DFT results

OFR2 run on CaLa2Pt2 (P4/mbm), neutral La vacancy, 30-atom cell finished: near-Fermi-level density of states (DOS, window half-width ≈ 0.4 eV) = 0.741 states/eV per atom
HSE06 run on Sc₄IrAl₃ (Pmmm), neutral Sc on the Ir site, 32-atom cell finished: near-Fermi-level density of states (DOS, window half-width ≈ 0.4 eV) = 0.382 states/eV per atom
HSE12 run on C54-TiSi₂, Li substituting for Ti, 12.5% Li finished: near-Fermi-level density of states (DOS, window half-width ≈ 0.4 eV) = 0.270 states/eV per atom
HSE06 run on Ca₄MgIn₃ (R3̄m) finished: near-Fermi-level density of states (DOS, window half-width ≈ 0.4 eV) = 0.394 states/eV per atom
r2SCAN+D3(BJ) run on NbSnS₃Se (P3m1), Bi substituting for Sn (next to 6 S), 1 in 6 finished: near-Fermi-level density of states (DOS, window half-width ≈ 0.4 eV) = 0.409 states/eV per atom
HISS run on LaPt₂Ge (Pnma) finished: near-Fermi-level density of states (DOS, window half-width ≈ 0.4 eV) = 0.255 states/eV per atom
HSE06 run on NiCuIn3 (P3m1), Ge substituting for In (next to 3 Cu, 6 In and 2 Ni), 1 in 18 (remark: doubtful) finished: near-Fermi-level density of states (DOS, window half-width ≈ 0.4 eV) = 0.216 states/eV per atom
PBEsol run on A15 Mo₃Sn (Pm3̄n), Al substituting for Mo, 1 in 24 finished: near-Fermi-level density of states (DOS, window half-width ≈ 0.4 eV) = 0.573 states/eV per atom